DFT results

crystal	symmetry	system	method	result
SrLa2Si2S2	R-3m	spin-orbit: if heavy	r2SCAN	lowest principal value of ρe-ph at room temperature from r2SCAN with any correction for spin-orbit interaction 25.48 μΩ·cm; maximum-to-minimum directional resistivity ratio from r2SCAN with any spin-orbit coupling correction 790.31; electrical resistivity due to phonon scattering at 77 K in the Ziman approximation, using r2SCAN with any correction for spin-orbit interaction 4.39 μΩ·cm; relative increase in electron-phonon resistivity with temperature at room temperature in r²SCAN (spin-orbit correction included, if any) 0.396 % per K; Drude relaxation time at room temperature (r2SCAN, with any spin-orbit correction) 9.3 fs; r²SCAN intraband plasma frequency with spin-orbit coupling correction, if any 3.71 eV
monoclinic Mn3ClF5	Cm	-	r2SCANh	highest magnetic moment on any atom 4.24 Bohr magnetons; saturation magnetic polarisation Js 0.45 T; E(lowest non-FM order) − E(FM) -14 meV per magnetic atom
cubic BaLaVMoO6	F-43m	-	r2SCAN	magnetic moment per atom 0.00 μB/atom
hexagonal MgHg2	P6222	-	r2SCAN, for the best-conducting or the mean polarisation	Epl of the lowest plasmon mode (best-conducting or average polarization) 8.18 eV
Ir2Cu3	R-3m	-	PBEsol	magnetic moment per atom 0.00 μB/atom
orthorhombic LiAl2TaN4	Pmn21	(101) surface	r2SCAN	γ_surf 1.80 J/m^2
orthorhombic YSbS3	Pnma	-	HSE06+D3	formation energy from the elements -1.34 eV atom⁻¹
BeW6O12	R-3	-	HSE06	computed band gap 2.77 eV